With r²SCAN, we obtain for the F-43m InP host with magnesium incorporated at 3.7% of the indium lattice positions (7.3×10²⁰ cm⁻³) (neutral dopants in a periodic supercell, lattice constants fixed at the undoped r2SCAN+rVV10 values, without SOC) (remark: not checked against measurements) a Fermi level below the valence band edge (undoped host with as many holes in jellium) of 0.195 eV.

Calculations on Pt incorporated on the Al sublattice in NiAl (Pm-3m) with PBEsol on r²SCAN geometries (remark: not checked against measurements) yield a solution energy (against bulk Pt and bulk Al) of 0.69 eV.

With PBEsol + non-self-consistent spin-orbit coupling on rescaled r²SCAN geometries, we obtain for a free-standing 0.68 nm thick (110) film of WSi2 (I4/mmm) (3 atomic layers, with 5.6 O atoms/nm² adsorbed in an ordered layer on the top face) a density of states at the Fermi level (per atom of the conductor) of 0.720 states/(eV atom).

Calculations on an O atom (neighbours Zn at 1.92 Å (which has 3 O), Zn at 1.93 Å (4 O), Zn at 1.94 Å (5 O), Zn at 2.19 Å (5 O); 3.39 Å from the defect) at an O vacancy (charge +1; the missing O was bonded to 1 In, 1 Ga and 2 Zn; nearest metals Ga at 1.6 Å, Zn at 2.1 Å, In at 2.3 Å, Zn at 2.7 Å and Ga at 3.4 Å) in amorphous InGaZnO4 generated with a cooling rate of 270 K/ps with LAK on r²SCAN geometries (remark: not checked against measurements; a learned potential made the glass; the structure isn't a minimum in HSE06; this form is never the stable one in HSE06) yield an isotropic ¹⁷O hyperfine coupling of -29.7 MHz, a principal ¹⁷O hyperfine value (smallest in size) of -19.8 MHz, a principal ¹⁷O hyperfine value (middle in size) of -20.0 MHz and a principal ¹⁷O hyperfine value (largest in size) of -49.3 MHz.

Calculations on calcium- and hafnium-codoped wurtzite GaN, with 4.17% and 4.17% of cation sites occupied, respectively (zero stress, one Ga44Ca2Hf2N48 special quasirandom structure (SQS), single-domain) with HSE (remark: not checked against measurements) yield an elastic constant C11 of 333 GPa, an elastic constant C12 of 133 GPa, an elastic constant C13 of 105 GPa, an elastic constant C33 of 342 GPa and an elastic constant C44 of 91 GPa.

With B2GP-PLYP-D3(BJ)//ωB97X-D3(BJ), we obtain for the gas-phase reaction e + MoO2(OH) → MoO(OH) + O⁺ + 2e (remark: not checked against measurements) a thermochemical threshold energy at 0 K of 20.17 eV.

With r²SCAN + SOC + Boltzmann transport with a constant relaxation time, we obtain for HfCuSi (Pnma) (at the r2SCAN equilibrium geometry, lattice constants ordered b < a < c) (remark: the same calculation in r2SCAN missed its lab check on Hall coefficients for a constant mean free path) an ordinary weak-field Hall coefficient at 295 K (negative if electron-like) (field along a) of 3.75 ×10⁻¹⁰ m³/C, an ordinary weak-field Hall coefficient at 295 K (negative if electron-like) (field along b) of 3.83 ×10⁻¹⁰ m³/C, an ordinary weak-field Hall coefficient at 295 K (negative if electron-like) (field along c) of 2.64 ×10⁻¹⁰ m³/C and an ordinary weak-field Hall coefficient at 295 K (negative if electron-like) (averaged over directions) of 3.41 ×10⁻¹⁰ m³/C.

Calculations on dissociation of adsorbed N2H4 into 2 adsorbed NH2 on Mo(110) at an O precoverage of 8.0 nm⁻² (A = 1.12 nm²) with rev-vdW-DF2 (remark: not checked against measurements) yield a reaction energy (each species adsorbed separately) of -2.21 eV.

Calculations on the gas-phase reaction Mo(NEt2)4 → Mo(NEt2)3 + NEt2 with a collision-limit estimate on PBE0-D3(BJ) (remark: not checked against measurements) yield a log10 of an upper bound on the high-pressure rate constant in s⁻¹ (200 °C) of -6.7, a log10 of an upper bound on the high-pressure rate constant in s⁻¹ (300 °C) of -1.8 and a log10 of an upper bound on the high-pressure rate constant in s⁻¹ (400 °C) of 1.7.

Calculations on self-trapped holes (a peroxide at charge +2) in amorphous In-Ga oxide (In:Ga = 1:5) (on atoms within a few Å of an O site at the top of the valence band, originally bonded to Ga at 1.77 Å, Ga at 1.79 Å) with HISS (remark: a learned potential made the glass; not checked against measurements, and a related check on crystals missed; one site in one model) yield a transition level below conduction band (+2/0) of 2.68 eV and a transition level above valence band (+2/0) of 1.49 eV.

With PBE0-D3(BJ)//ωB97X-D3(BJ), we obtain for gas-phase negative ion formation via e⁻ + SiFClI → SiClI⁻ + F (remark: not checked against measurements) a thermochemical threshold energy at 0 K of 3.06 eV.

With r²SCAN+rVV10//rev-vdW-DF2, we obtain for CH2C(O)O adsorbed on Ru(0001) (remark: the same calculation in rev-vdW-DF2 missed its lab check) a formation energy (against CH4(g), H2O(g) and H2(g)) of 1.68 eV.

With r²SCAN with HSE06 band edges, we obtain for H at an interstitial site in hafnon (HfSiO4) (using elemental reference phases for the atomic chemical potentials) (remark: a lower state may be missing; not checked against measurements) a formation energy with Fermi level in mid gap of 1.04 eV and a most stable charge with Fermi level in mid gap of 1 e.

With CCSD(T)//ωB97X-D3(BJ), we obtain for the gas-phase dissociation c-C5H10 → C5H9 (SMILES [CH]1CCCC1) + H (parent molecule: cyclopentane) (remark: not checked against measurements) a bond dissociation energy at 0 K of 4.09 eV.

With GGA-PBEsol, we obtain for C (Fd-3m) (under uniaxial tension along [100], all other stress components relaxed) a true tensile stress (at 1% tensile strain) of 10.3 GPa, a true tensile stress (at 2.5% tensile strain) of 25.5 GPa, a true tensile stress (at 5% tensile strain) of 50.0 GPa, a true tensile stress (at 7.5% tensile strain) of 73.1 GPa, a true tensile stress (at 10% tensile strain) of 94.7 GPa and a true tensile stress (at 12.5% tensile strain) of 114.8 GPa.

Calculations on Hf2CuGe4 (Cmcm) (crystal structure from r2SCAN, cell edges c, a, b in order of increasing length) with r²SCAN yield a ballistic conductance per area (across the (001) plane) of 0.377 ×10¹⁵ S/m², a ballistic conductance per area (across the (100) plane) of 0.410 ×10¹⁵ S/m², a ballistic conductance per area (across the (010) plane) of 0.189 ×10¹⁵ S/m², a ballistic conductance per area (across the (110) plane) of 0.409 ×10¹⁵ S/m², a ballistic conductance per area (across the (101) plane) of 0.363 ×10¹⁵ S/m² and a ballistic conductance per area (across the (011) plane) of 0.376 ×10¹⁵ S/m².

Calculations on TiBr4* dissociation to TiBr3* + Br* on the (110) face of the γ phase of TiAl, Al-terminated with r²SCAN+rVV10//rev-vdW-DF2 (remark: this method puts whole depositions too far uphill; the energy of spin polarization is rev-vdW-DF2's; the slab's lower magnetic state isn't used) yield a reaction energy (each species adsorbed separately) of 0.34 eV.

Calculations on the originally bare (10-10) face of wurtzite-type ZnO after uptake of 0.7 HBr molecules per square nanometer (cell area 1.34 nm²) with r²SCAN+rVV10 (remark: from a provisional projection) yield a mean ICOHP of the intact back bonds to O before the modification (surface Zn bonded to 1 Br of the added atoms) of -2.41 eV and a mean ICOHP of the intact back bonds to O after the modification (surface Zn bonded to 1 Br of the added atoms) of -1.94 eV.

With PBE0-D3(BJ)//ωB97X-D3(BJ), we obtain for the gas-phase ion-pair formation e⁻ + CrO2HEt → Cr(O)HEt⁺ (rearranged) + O⁻ + e⁻ (remark: not checked against measurements; the double hybrid and the other functionals disagree) a thermochemical threshold energy at 0 K of 9.73 eV.

Calculations on the hydrolytic cleavage of the Si–N bond of Si(NH2)2-NH in the cyclic silicon nitride cluster Si(NH2)2NH(SiH2NH)2 by aqueous acid (H3O⁺) (3 additional explicit H₂O, etchant at 1 mol L⁻¹, associative reaction path) with LC-ωPBE-D3(BJ)/SMD//B3LYP-D4 (remark: this method missed its lab check; probably overstates the barrier, as another protonated group would leave first; another path, with a much lower barrier, may be taken instead; ωB97M-V's Si-N barriers are far below those from measured etch rates) yield a Gibbs energy barrier at 25 °C (largest rise from the reactants or any minimum reached first) of 64.5 kJ/mol and a log10 of the Eyring rate per bond in s⁻¹ (25 °C, 1 mol/L of etchant) of 1.5.

Calculations on a Ga atom (with a share of the trapped electrons; neighbours O at 1.89, 1.89 and 1.92 Å; nearest metal Ga at 2.44 Å; 2.37 Å from the defect) at interstitial H (charge -1; as a hydroxyl; nearest metals Ga at 2.4 Å, Ga at 2.5 Å, Ga at 2.5 Å, Ga at 2.6 Å and Ga at 2.7 Å) in amorphous Ga2O3 with r²SCAN ΔSCF (remark: not checked against measurements; a learned potential made the glass; metals trap two of the electrons, and in HSE06 such forms are almost never as stable as charge +1; includes a lasting rearrangement of the glass; without the cell's charged background, about 0.2 eV higher per unit of positive charge) yield a core-level Ga 2p binding-energy shift (relative to its element's mean in the defect-free film) of -0.33 eV.

Calculations on the reaction 5 TaN(s) + NH3(g) → Ta5N6(s) + 3/2 H2(g) with RPBE//rev-vdW-DF2 (remark: not checked against measurements) yield an electronic reaction energy of 0.42 eV, a reaction free energy with each gas at 1 bar (200 °C) of -0.15 eV, a reaction free energy with each gas at 1 bar (300 °C) of -0.19 eV and a reaction free energy with each gas at 1 bar (400 °C) of -0.25 eV.

Calculations on the aqueous cleavage of the Ge-O bond of GeF3-OGe(OH)3 (a cluster model of GeO2) by H2O2 (keeping its O-O bond) (3 further explicit waters, etchant at 1 mol/L, associative path) with ωB97M-V/C-PCM//B3LYP-D4 (remark: this method missed its lab check) yield a Gibbs energy of the fifth intermediate relative to the separated reactants (adduct, 25 °C) of 7.6 kJ/mol, a Gibbs energy of the sixth transition state relative to the separated reactants (Ge-O breaks, 25 °C) of 13.1 kJ/mol and a Gibbs energy of the product complex relative to the separated reactants (25 °C) of -11.7 kJ/mol.

Calculations on the reaction Si2H6 → SiH2(SiH3)* + H* (opening one of the surface's Si-Ge bonds) on Si0.5Ge0.5(100)-(2×1):Cl (1 Cl per dimer atom) (1.22 nm² surface unit cell, gas-phase pressure of 10 Pa) with transition-state theory on optB88-vdW//r²SCAN+rVV10 (remark: r2SCAN+rVV10 missed its lab check on sticking probabilities; a lower path may exist; a lower, reacted state exists; one random arrangement of the alloy; with estimated vibrations) yield a log10 of the rate constant of the reaction from the adsorbed state in s⁻¹ (250 °C) of -5.5.